We ran RPBE//rev-vdW-DF2 on SiHOC(CF3)(CHC(CF3)(O)) adsorbed on the Ru(0001) surface (remark: the same calculation in rev-vdW-DF2 missed its lab check) and found that its formation energy with gas-phase H2O, CH4, SiH4, HF and H2 molecules as reference is 10.23 eV.
We ran DD-PBE0 on F interstitial defect in amorphous InGaZnO4 (fluoride site at q = -1, bond lengths F–In 2.12 and 2.28 Å, F–Zn 2.23 Å, E_F at the CBM, referenced to ½F2) (remark: a learned potential made the glass; not checked against measurements; one site in one model; includes a lasting rearrangement of the glass) and found that its formation energy in charge state -1 is -3.72 eV.
When CH2CH2OH on the (110) surface of molybdenum precovered with 10.7 fluorine atoms per nm² (periodic surface cell of 1.12 square nanometres) is calculated with optB88-vdW//rev-vdW-DF2 (remark: the same calculation in rev-vdW-DF2 missed its lab check on clean surfaces; the layer has a lower arrangement that the search missed), the energy of formation from CH4(g), H2O(g) and H2(g) is 0.86 eV and the adsorption energy difference from the bare surface (positive if weaker) is -0.03 eV.